Y6PAs5 (C2/m), neutral vacancy on the As sublattice (site 3 of 3), 36-atom host supercell; PBEsol; average DOS within approximately ±0.4 eV of the Fermi level 0.219 states/eV per atom
RuRh3(0001) surface (P63/mmc), 8.6 Å thin film; HISS; average DOS within approximately ±0.2 eV of the Fermi level 0.931 states/eV per atom
cubic TiAl3, Re dopant on an Al site, on 1 of 24 sublattice sites; HSE06; average DOS within approximately ±0.4 eV of the Fermi level 0.370 states/eV per atom
Ca2SiS4 (Fddd), (010) surface, 11.9 Å film; GW (G₀W₀@PBEsol); computed bandgap energy 4.8 eV